First-principles data

crystal, space group, system, method, remark, lowest plasmon resonance energy (max-conductivity or avg. polarization) [eV]
Mg6HfAlB4, No. 187, -, "r2SCAN, for the best-conducting or the mean polarisation", -, 7.24
ScTiN2, No. 141, -, "r2SCAN, for the best-conducting or the mean polarisation", -, 1.93
LiPd3Al6, No. 164, -, "r2SCAN, for the best-conducting or the mean polarisation", -, 2.55
Mg4Pt4Ag2Ge5, I-4, "wavelength: 633, thickness: 10", "PBEsol, for the best-conducting or the mean polarisation", above a zero of ε1 at 2.68 eV that is too damped to count, 15.92
BaMg2In2, No. 139, "wavelength: 300, thickness: 10", "PBEsol, for the best-conducting or the mean polarisation", -, 9.86
SnNbS4, No. 164, -, "r2SCAN, for the best-conducting or the mean polarisation", above a zero of ε1 at 1.08 eV that is too damped to count, 19.57
Hg2AuTaF6, No. 162, -, "r2SCAN, for the best-conducting or the mean polarisation", -, 3.26
Pt4Al5Si3, No. 215, -, "r2SCAN, for the best-conducting or the mean polarisation", -, 2.56
Sr7Ti9P4O16, No. 123, "wavelength: 555, thickness: 200", "r2SCAN, for the best-conducting or the mean polarisation", above a zero of ε1 at 1.14 eV that is too damped to count, 13.74
LaCo2B2, I4/mmm, "wavelength: 633, thickness: 10", "r2SCAN, for the best-conducting or the mean polarisation", -, 13.95
Mg2Pd, No. 62, "wavelength: 633, thickness: 10", "PBE, for the best-conducting or the mean polarisation", -, 12.41
Heusler ScNi2Al, -, -, "r2SCAN, for the best-conducting or the mean polarisation", -, 15.53
LuCo2SiC, Cmcm, -, "r2SCAN+rVV10, for the best-conducting or the mean polarisation", -, 18.53
Mg3Ag12Cd3Al2, R-3m, -, "r2SCAN, for the best-conducting or the mean polarisation", -, 7.46
Lu2Ni4SiP3, No. 99, -, "r2SCAN, for the best-conducting or the mean polarisation", -, 19.66
CaNiZn2, No. 63, -, "r2SCAN, for the best-conducting or the mean polarisation", above a zero of ε1 at 3.51 eV that is too damped to count, 11.67